Crystal, System, Method, Remark, Quadrupole coupling C_Q of ¹⁷O [MHz]
a-InGaZnO4 (cooling rate 3 K/ps), "O atom (bonded to 2 In and 1 Ga at 1.88 to 2.19 Å), pristine, quenched model 7", r2SCAN with semicore states, "such values missed their lab check; a learned potential made the glass; the sign means little, as η is near 1", -5.29